Calculated properties

Within r2SCAN, Ag2Ga5Al5 (C2/m) is found to have a real part of the dielectric constant at a wavelength of 633 nm of -38 and an optical dielectric constant (imaginary part, 633 nm) of 26.